First-principles data

Formula; Symmetry; Functional; Remark; Mixing enthalpy with respect to Fmm2 BN and Fmm2 BP [meV per atom]
B2PN; Amm2; vdW-DF3-opt2; doubtful: the cell and its end members may not have kept one structure; 393.2